BEEF-vdW predicts that the (101) surface of Sr4Zn (I4/m) (3.7 Å film) has an electronic density of states near the Fermi level (within about 0.2 eV) of 1.275 states/eV per atom.
LDA gives the Nb_W defect (next to 6 Se) in W₃MoSe₃Te₅ (P3m1) (on 1 of 9 sublattice sites) (remark: doubtful) a net spin magnetic moment per cell of 0.011 μ_B and a highest spin moment of any atom of 0.002 μ_B.